With r2SCAN+rVV10, we obtain for TeOBr2I2 [C2/m] (lattice fixed to that of WOBr2I2) (remark: without LO-TO splitting) a top optical phonon of 756 cm-1.